First-principles data

When the reaction O-[C6H11]* + MoO2Cl2 → O-MoOCl2(O[C6H11])* at a full inhibitor layer of 3-hexyne (bound by hexyne + H* → C6H11*; 2.5 per nm²) on OH-terminated amorphous HfO2 (6.7 OH nm⁻²) (surface cell area 1.19 nm²) is calculated with r²SCAN+rVV10 (remark: not checked against measurements; one patch of a glass that a learned potential made), the reaction energy from the separated reactants to the adsorbed products is -1.24 eV.

When the bond-breaking step that turns adsorbed AlHCl into adsorbed AlCl plus hydrogen adatom on Al/Sc-terminated Al3Sc(111) is calculated with optB88-vdW//rev-vdW-DF2 (remark: this method puts whole depositions too far uphill), the energy of reaction with all species adsorbed separately is -0.08 eV.

When the reaction CH3* + H* → CH4(g) (recombinative desorption) at two bonded surface atoms (Si-CH3 and Ge-H) on otherwise H-passivated Si(110) surface (1.25 nm² supercell) is calculated with rev-vdW-DF2//r²SCAN+rVV10 (remark: not checked against measurements), the reaction energy ΔEr to the isolated products is 1.24 eV, the energy of reaction to the adsorbed products (desorption not included) is 1.09 eV and the desorption energy of the gaseous product is 0.15 eV.

We ran rev-vdW-DF2//r²SCAN+rVV10 on the reaction GeCl4 → GeCl3* + Cl* (opening one of the surface's Si-O bonds) on SiO2 (amorphous, dried, strained exposed Si, 1.4 free OH/nm²) (surface cell area 1.45 nm²) (remark: not checked against measurements; one patch of a glass that a learned potential made; the slab has a lower form) and found that its reaction energy from the separated reactants to the adsorbed products is -0.86 eV.

When the reaction CHC* + O* → C2* + OH* on Cu(111) is calculated with optB88-vdW//rev-vdW-DF2 (remark: not checked against measurements), the energy of reaction with all species adsorbed separately is -0.01 eV.

We ran rev-vdW-DF2//r²SCAN+rVV10 on the etch step (*Si)2SiCl2 → the surface without it + SiCl2(g) (SiCl2 leaving; once the site has reacted with 1 HCl) on (111) surface of silicon with one H atop every top-layer Si atom (1.15 nm² supercell) (remark: r2SCAN+rVV10 missed its lab check on desorption) and found that its overall reaction energy to the desorbed products is 2.69 eV and its product desorption energy is 0.47 eV.

We ran optB88-vdW//rev-vdW-DF2 on the reaction Al(CH3CH(CH2)CH3)2* + TiBr4* → Al(CH3CH(CH2)CH3)2Br* + TiBr3* on Al-terminated γ-TiAl(110) (remark: this method puts whole depositions too far uphill) and found that its energy of reaction with all species adsorbed separately is 0.19 eV.

We ran RPBE//rev-vdW-DF2 on the surface reaction Al(CH3)F_ads → AlF_ads + CH3_ads at the Al/Ir-terminated (110) surface of IrAl (remark: this method puts whole depositions too far uphill) and found that its energy of reaction with all species adsorbed separately is 0.09 eV.

When the elementary step SiH3SiH2SiH2(ad) → SiH3SiH2(ad) + SiH2(ad) on TiSi(210) terminated by Si atoms (axis order b < c < a) is calculated with optB88-vdW//rev-vdW-DF2 (remark: not checked against measurements; an adsorbate has partly split), the energy of reaction with all species adsorbed separately is -0.16 eV.

When the reaction Mo((CH3)3CNH)((CH3)3CN)(NH2)* → Mo((CH3)3CNH2)((CH3)3CN)(NH)* on Mo/N-terminated β-Mo2N(001) is calculated with RPBE//rev-vdW-DF2 (remark: this method puts whole depositions too far uphill; the program warned about an electronic state), the energy of reaction with all species adsorbed separately is 0.22 eV.

We ran optB88-vdW//rev-vdW-DF2 on the reaction SiH3Br* → SiH2Br* + H* on Si-terminated C49-TiSi2(021) (axes a < c < b) (remark: not checked against measurements) and found that its energy of reaction with all species adsorbed separately is -1.05 eV.

When the reaction O-H* + MoCl5 → O-MoCl4* + HCl at a full inhibitor layer of acetylacetone (enol) (bound by Hacac + OH* → C5H7O2* + H2O; 2.8 per nm²), less one molecule per cell, on Cu2O(100) with 5.6 bridging OH/nm² (model of native copper oxide) (surface cell area 1.43 nm²) is calculated with HSE06-D3(BJ)//r²SCAN+rVV10 (remark: not checked against measurements; its electronic state is in doubt), the E(separated products) − E(separated reactants) is -1.73 eV.

When surface decomposition of AlCl4* to AlCl3* + Cl* on the Al termination of Al3Ti(110) is calculated with RPBE//rev-vdW-DF2 (remark: this method puts whole depositions too far uphill), the energy of reaction with all species adsorbed separately is -0.49 eV.

When *MoCl4 + *SiI3 → *MoCl3 + *SiClI3 on Si-terminated Mo3Si(110) is calculated with rev-vdW-DF2 (remark: this method puts whole depositions too far uphill), the energy of reaction with all species adsorbed separately is -0.23 eV.

When the surface reaction Rh(PF3)3_ads → Rh(PF3)2_ads + PF3_ads at the Al/Rh-terminated (110) surface of RhAl is calculated with rev-vdW-DF2 (remark: this method puts whole depositions too far uphill), the energy of reaction with all species adsorbed separately is -0.77 eV.

When the reaction [C6H4N3]H* + HfCl4 → [C6H4N3]HfCl3* + HCl at a full inhibitor layer of benzotriazole (bound by benzotriazole → C6H5N3*; 2.0 per nm²) on bare W(110) (1.48 nm² cell) is calculated with r²SCAN+rVV10 (remark: not checked against measurements), the reaction energy from the separated reactants to the adsorbed products is -0.30 eV and the E(separated products) − E(separated reactants) is 0.17 eV.

We ran r²SCAN+rVV10//rev-vdW-DF2 on CHC(C)NH2(ads) → CC(C)NH2(ads) + H(ads) on the Co(0001) surface (remark: not checked against measurements) and found that its energy of reaction with all species adsorbed separately is 0.14 eV.

When the reaction N-H* + PCl3 → N-PCl2* + HCl on a-Si3N4 with 4.3 NH2/nm² and 4.3 NH/nm² (surface cell area 1.16 nm²) is calculated with HSE06-D3(BJ)//r²SCAN+rVV10 (remark: not checked against measurements; its edge-sharing tetrahedra may be unusually reactive; one patch of a glass that a learned potential made; the slab has a lower form), the E(separated products) − E(separated reactants) is -0.87 eV.

When dissociation of H from adsorbed AlH2(N(CH3)3), leaving AlH(N(CH3)3)* with H* also adsorbed, at Ru(0001) is calculated with optB88-vdW//rev-vdW-DF2 (remark: this method puts whole depositions too far uphill), the energy of reaction with all species adsorbed separately is 0.01 eV.

When the reaction O-H* + Hf(MeCp)2Me2 → O-Hf(MeCp)2Me* + CH4 (Hf(MeCp)2Me2 = dimethylbis(methylcyclopentadienyl)hafnium) on OH-terminated amorphous Al2O3 (7.2 OH nm⁻²) (surface cell area 2.22 nm²) is calculated with ωB97M-V//r²SCAN+rVV10 (remark: not checked against measurements; one patch of a glass that a learned potential made; the slab has a lower form), the reaction energy from the separated reactants to the adsorbed products is -2.90 eV, the E(separated products) − E(separated reactants) is -2.63 eV and the desorption energy of the gaseous by-product is 0.27 eV.

When the reaction [C4H10O3P]H* + Hf(NMe2)4 → [C4H10O3P]Hf(NMe2)3* + HNMe2 (Hf(NMe2)4 = tetrakis(dimethylamido)hafnium) at a full inhibitor layer of butylphosphonic acid (bound by BuPO3H2 + OH* → PC4H10O3* + H2O; 3.4 per nm²), less one molecule per cell, on amorphous TiO2 with 4.1 OH per nm² (1.46 nm² cell) is calculated with r²SCAN+rVV10 (remark: not checked against measurements; one patch of a glass that a learned potential made; the reference layer relaxed to a lower form), the reaction energy from the separated reactants to the adsorbed products is -2.42 eV and the E(separated products) − E(separated reactants) is -1.80 eV.

When CH2CHCHCH2(ads) → CH2CHCCH2(ads) + H(ads) on the Mo(110) surface is calculated with RPBE//rev-vdW-DF2 (remark: not checked against measurements), the energy of reaction with all species adsorbed separately is -0.54 eV.

When CCN_ads → C2_ads + N_ads on silicon-terminated NbSi2(10-12) is calculated with RPBE//rev-vdW-DF2 (remark: not checked against measurements; the surface itself rearranges), the energy of reaction with all species adsorbed separately is -0.11 eV.

When the reaction O-H* + O-Hf(NEtMe)3* → (O)2Hf(NEtMe)2* + HNEtMe (later ligand exchange; following O-H* + Hf(NEtMe)4 → O-Hf(NEtMe)3* + HNEtMe; the grafted Hf is bonded to two O of the surface) on hydroxylated ZrO2 (monoclinic) (-111), 4.5 bridging OH/nm^2 (1.33 nm² supercell) is calculated with RPBE//r²SCAN+rVV10 (remark: not checked against measurements; other bonds change too), the reaction energy ΔEr to the isolated products is -0.12 eV and the desorption energy of the gaseous product is -0.34 eV.